formula & space group & system & theory & remark & result \\
\hline
gaseous PH2Ph & - & name: phenylphosphine & binary-encounter-Bethe (BEB) theory on G0W0 levels//ωB97X-D3(BJ) & not checked against measurements & electron impact energy at maximum σ$_{ion}$ 68 eV \\
polar orthorhombic (Pca21) ZrO2 with V on 6.25% of the cation sites and N on 3.12% of the anion sites & - & stress-free, one quasi-random Zr30V2O62N2 cell, uniform polarization reversal through the tetragonal structure & LDA & the same calculation in r2SCAN+rVV10 missed its lab check; real films switch at far lower fields & intrinsic coercive field for forward switching, from the steepest slope of the energy path 12.5 MV/cm; E$_c$,int from the path's maximum slope, backward direction 12.8 MV/cm \\
H loss from adsorbed AlH(CH$_3$)$_2$ to give Al(CH$_3$)$_2$* and H* on the Al/Sc termination of Al$_3$Sc(111) in the presence of preadsorbed Sc (10.3 atoms nm⁻²) & - & simulation cell of 1.16 nm² in the surface plane & rev-vdW-DF2 & this method puts whole depositions too far uphill; the program warned about an electronic state; it may split as it lands & reaction energy with each species adsorbed separately -0.51 eV \\
h-BN & P63/mmc & Si on B's site next to interstitial H, at the measured lattice, charge +1, spin 1/2, about Cs symmetry, nucleus: N with 2 B at 1.43 to 1.44 Å and 1 Si at 1.69 Å, 1.69 Å from the atom with the most spin, mean of 2 alike & r2SCAN on HSE06 geometries & this charge is never the stable one; in a test radical the isotropic part was over 25% off the all-electron value & ¹⁴N Fermi contact hyperfine constant 16.1 MHz; ¹⁴N anisotropic hyperfine constant b (A∥ = a + 2b) 3.12 MHz \\